Simulation summary

Within r2SCAN meta-GGA, the (11-20) surface of Zr2ZnN (space group R-3m) (4.9 Å film) is found to have a surface energy of 1.87 J m⁻².

Within HISS+SOC, the (010) surface of La3Al4Ge2 (space group C2/m) (8.6 Å film) (remark: doubtful: it includes the strain energy of another functional's geometry) is found to have a surface energy of 1.24 J m⁻².